Calculated properties

wurtzite GaN in P63mc, Al on Ga's site next to interstitial H, charge +1, atom: N with 1 H at 1.01 Å, 1 Al at 1.90 Å and 2 Ga at 1.96 to 1.97 Å, 1.0 Å from the defect; r2SCAN; Bader charge of N (ground state) -1.59 e; change in the Bader charge of N (from the perfect crystal) 0.02 e